HfZrGe (space group P-62m) | MACE-MPA-0 (machine-learned potential) | elastic constant C44 85.06 GPa | highest zone-centre vibration of the computed cell 245.4 cm⁻¹ | Poisson's ratio (Hill average) 0.294 | longitudinal speed of sound in a polycrystal 4.767 km/s | transverse speed of sound in a polycrystal 2.575 km/s | elastic Debye temperature 317.4 K
Ni3AuInBi (space group P3m1) | HSE06 | density of states within about 0.4 eV of the Fermi level 0.353 states/eV per atom
full-Heusler Co2FeSi, Sb substitutional on Si, 1 in 8 | HSE06 (remark: doubtful) | spin polarisation near the Fermi level 99.83 %
Ba4Mg5Y (space group P4/mmm), (110) surface, 8.7 Å film | r2SCAN | density of states within about 0.2 eV of the Fermi level 1.185 states/eV per atom
SrLa2S2F4 (space group I4/mmm), Bi substitutional on S, 1 in 8 | r2SCAN | net spin moment of the cell 1 μB | largest spin moment on one atom 0.436 μB
Mg2Sc3Pd4 (space group P-3m1) | r²SCAN+SOC | density of states within about 0.2 eV of the Fermi level 0.699 states/eV per atom
Sc3Zn4Sn2 (space group P-62m) | HSE06 | density of states within about 0.4 eV of the Fermi level 0.335 states/eV per atom | shear modulus (Hill average) 54.66 GPa | Young's modulus (Hill average) 134.0 GPa | elastic constant C11 141.2 GPa | elastic constant C12 46.19 GPa | elastic constant C13 54.99 GPa
Mn2GeS4 (space group Fd-3m), neutral Ge-on-Mn antisite defect, 28-atom cell, from the pure elements | PBEsol | defect formation energy 1.12 eV
Hf2Mn3Fe (space group P63/mmc) | r2SCAN | energy of formation -0.10 eV per atom
SrNiSiN(100) slab (space group P4/nmm), 7.5 Å film | r2SCAN | computed band gap 0.00 eV
HgGaAlS3Se (space group P1), Tl substitutional on Hg, 1 in 5 | DSH | computed widest gap near the Fermi level 1.358 eV | computed gap between filled and empty levels 0.776 eV | net spin moment of the cell 1 μB | largest spin moment on one atom 0.221 μB
Zr2Ni2Sn(100) slab (space group P42/mnm), 14.0 Å film | HSEsol (remark: doubtful: it includes the strain energy of another functional's geometry) | surface energy 2.18 J/m²
MgRuNiGa(110) slab (space group F-43m), 8.4 Å film | r²SCAN+rVV10 | surface energy 1.98 J/m²
La6GeTe5 (space group C2/m), (010) surface, 20.2 Å film | HSE03 | work function 2.80 eV
HfPd5Cu2 (space group C2/m), neutral Pd vacancy (next to 4 Cu, 2 Hf and 6 Pd), 32-atom cell | PBEsol | density of states within about 0.4 eV of the Fermi level 0.295 states/eV per atom
PtAu4Ag (space group Cmmm), neutral Au-on-Pt antisite defect, 36-atom cell, from the pure elements | HSE06 (remark: doubtful: it includes the strain energy of another functional's geometry) | defect formation energy -0.06 eV
OsSbTe(010) slab (space group P21/c), 9.8 Å film | HSE03 | computed band gap 0.00 eV
Mo3Ir (space group Pm-3n), Rh substituting for Ir, 1 in 8 | r²SCAN+SOC | substitution energy 0.46 eV
Ti5AlSb2(101) slab (space group I4/mcm), 11.5 Å film | PBEsol | surface energy 1.78 J/m²
Fe3Co2Pd (space group P4/mmm) | EAM (force field) (remark: doubtful: it relaxed to a cell whose proportions differ from the given one's by over 8%) | lowest optical phonon at the zone centre (negative if imaginary) 119.9 cm⁻¹
Cd2Hg3Se2TeS2 (space group Pm) | PET-OMat-S (machine-learned potential) | shear modulus (Hill average) 14.64 GPa | Young's modulus (Hill average) 39.41 GPa | highest zone-centre vibration of the computed cell 245.3 cm⁻¹ | energy of mixing from Cd2Hg3Se2Te3 and Cd2Hg3Se2S3 in the R3m structure 15.45 meV/atom | Poisson's ratio (Hill average) 0.346 | longitudinal speed of sound in a polycrystal 3.095 km/s
MgLa2Zn(110) slab (space group P4/mmm), 10.7 Å film | HSE06 (remark: doubtful: it includes the strain energy of another functional's geometry) | surface energy 0.83 J/m²
Cs2Rb2Na4Se3S (space group I4mm) | PBEsol | volume 30.8 Å³ per atom
MgLaPd2Zn (space group I-4m2), neutral Mg monovacancy, 25-atom cell, from the pure elements | r²SCAN+SOC (remark: doubtful: it includes the strain energy of another functional's geometry) | defect formation energy 1.50 eV
Co4Pt4Ni(100) slab (space group I4/mmm), 7.9 Å film | HSE06 (remark: doubtful: the cells may be in different spin or electronic states, so their differences needn't come from the stated change) | net moment 1.25 μB per atom
Fe2Pd7 (space group Fmmm) | HSE06 | net moment 1.04 μB per atom
SrAg2GaGe (space group I4mm) | OFR2 (remark: doubtful: it includes the strain energy of another functional's geometry) | energy of formation -0.36 eV per atom
YPd2Al3 (space group P6/mmm) | r2SCAN | lattice constant a 5.362 Å | lattice constant c 4.203 Å
MgBi2Te4 (space group R-3m), free-standing 2D crystal, 1 layer | LDA | mean electron mass 0.09 electron masses
Ta5Nb2C7 (space group R-3m), Cl substitutional on C (site 3 of 4), 4.76% Cl | r2SCAN | density of states within about 0.4 eV of the Fermi level 0.314 states/eV per atom
cubic stannic oxide (space group Pa-3), Pd substitutional on Sn, 1 in 8 | SCAN+rVV10 | substitution energy 4.03 eV
PtAu3(110) slab (space group Pmmm), 9.3 Å film | EAM (force field) | surface energy 0.58 J/m²